Calculated properties

Formula; Symmetry; Case; Functional; Result
AgMnTe2; I-42d; transition: Curie; PBE linear response; "linear-response Curie–Weiss temperature ΘCW 457 K; linear-response magnon bandwidth W 83 meV"
Be18Al2SiC11; P3m1; -; diffusion Monte Carlo on cohesion (with LDA's fixed nodes, against r2SCAN); diffusion Monte Carlo correction to the cohesive energy -0.26 eV per atom
RbFeO2; Pna21; -; r2SCAN+U; heat of formation -1.78 eV per atom
LaBiO2Te; I4mm; -; r2SCAN+rVV10; volume per atom 21.0 Å^3/atom